First-principles data

cubic Dy$_{2}$O$_{3}$, Ru-on-Dy substitution, 8a site, 6-fold coordinated by O, average neighbour distance 2.28 Å, at the chemical potentials giving the lowest formation energy, μ_Ru = 0 eV and μ_Dy = -6.49 eV referenced to the elements by r²SCAN with HSE06 band edges (remark: the guest's 4f shell is frozen; not checked against measurements) → defect formation energy at the valence band maximum (q = +2) -3.43 eV, defect formation energy at the valence band maximum (q = +1) -1.30 eV, defect formation energy at the valence band maximum (q = 0) 1.74 eV, defect formation energy at the valence band maximum (q = -1) 5.58 eV, defect formation energy at the valence band maximum (q = -2) 10.80 eV, defect formation energy at the valence band maximum (q = -3) 15.86 eV
ordered Mg$_{0.125}$Zn$_{0.875}$Se (#216), Ar interstitial (Ar$_{i}$), ordered alloy, at the chemical-potential limit that minimizes the defect formation energy, μ_Ar = 0 eV referenced to the element by r²SCAN with HSE06 band edges (remark: a lower state may be missing; not checked against measurements) → defect formation energy at the valence band maximum (q = 0) 3.60 eV, formation energy for E$_{F}$ in the middle of the band gap 3.60 eV
ZnInGaO4 (R3m), interstitial Au, with the pure elements as reservoirs by HSE06 (remark: a lower state may be missing; the guest may have taken a host atom's site; not checked against measurements) → defect formation energy at the valence band maximum (q = +3) -0.04 eV
ordered Ga$_{0.125}$Al$_{0.875}$N (#8), Pd-for-Al substitution (Pd$_{Al}$), ordered alloy, lattice site 2a, coordination shell N ×4 at avg. 1.90 Å, best-case growth for forming this defect, Δμ(Pd) = -1.05 eV, Δμ(Al) = -2.23 eV w.r.t. the pure elements by r²SCAN with HSE06 band edges (remark: not checked against measurements) → defect formation energy at the valence band maximum (q = +2) 4.45 eV, defect formation energy at the valence band maximum (q = +1) 4.88 eV, defect formation energy at the valence band maximum (q = 0) 6.18 eV, defect formation energy at the valence band maximum (q = -1) 8.87 eV, defect formation energy at the valence band maximum (q = -2) 12.53 eV, formation energy for E$_{F}$ in the middle of the band gap 6.18 eV
ordered Mg$_{0.75}$Cd$_{0.25}$Te (#215), Pt interstitial (Pt$_{i}$), chemically ordered alloy, μ_Pt − μ_Pt(element) = 0 eV by r²SCAN+rVV10 with HSE06 band edges (remark: a lower state may be missing; the defect may not keep this charge in a larger cell; an unsure finite-size correction; not checked against measurements) → defect formation energy at the valence band maximum (q = +3) 1.06 eV
ordered Mg$_{0.25}$Zn$_{0.75}$Se (#215), Sn-for-Mg substitution (Sn$_{Mg}$), atomically ordered alloy, growth limit most favourable to defect formation, tin and magnesium chemical potentials of 0 and -2.04 eV, respectively, measured from the elements by r²SCAN with HSE06 band edges (remark: not checked against measurements) → defect formation energy at the valence band maximum (q = +2) -1.60 eV, defect formation energy at the valence band maximum (q = +1) -0.28 eV, defect formation energy at the valence band maximum (q = 0) 1.46 eV, defect formation energy at the valence band maximum (q = -1) 4.82 eV, defect formation energy at the valence band maximum (q = -2) 7.72 eV, formation energy for E$_{F}$ in the middle of the band gap 1.04 eV
ordered GeSe$_{0.25}$S$_{0.75}$ (#2), Ta-for-Ge substitution (Ta$_{Ge}$), ordered alloy, 2i site 3-fold coordinated by S, average bond length 2.44 Å, elemental reservoirs by HSE06 (remark: a hybrid suits this metal reservoir poorly; not checked against measurements) → defect formation energy at the valence band maximum (q = -1) 1.59 eV, defect formation energy at the valence band maximum (q = -2) 3.10 eV
alpha-quartz GeO2 (P3121), interstitial Ni, in the growth that favours it most, with chemical potentials relative to the elements of -0.22 eV for Ni by r²SCAN with HSE06 band edges (remark: a lower state may be missing; an unsure finite-size correction; not checked against measurements) → defect formation energy at the valence band maximum (q = +3) -4.95 eV, defect formation energy at the valence band maximum (q = +2) -4.83 eV, formation energy for E$_{F}$ in the middle of the band gap 0.66 eV